Calculated properties

[DFT-PBE] AgCuCl2(11-20) surface (space group P3m1), 7.9 Å film: valence band maximum below the vacuum level = 5.46 eV
[revPBE+D3(BJ)] Cu3In2AlO6 (space group C2/m), (100) surface, 14.1 Å film: valence band maximum below the vacuum level = 5.61 eV
[DFT-PBEsol] monoclinic zirconia(001) surface (space group P21/c), 10.6 Å film: valence band maximum below the vacuum level = 7.17 eV
[DFT-PBE] In3AlGaN2Sb3(010) surface (space group Cm), 8.0 Å film: valence band maximum below the vacuum level = 4.61 eV